Computed values

## alpha-Al2O3, calcium substitutional on aluminum adjacent to a carbon substitutional on oxygen, charge -1, spin 1, about C1 symmetry, nucleus: Al with 5 O at 1.87 to 2.03 Å and 1 C at 1.91 Å, 1.91 Å from the atom with the most spin
HSE06 results
remark: the isotropic part lacks core polarization
isotropic ²⁷Al hyperfine coupling a: -31.8 MHz
axial ²⁷Al hyperfine coupling b (A∥ = a + 2b): 1.04 MHz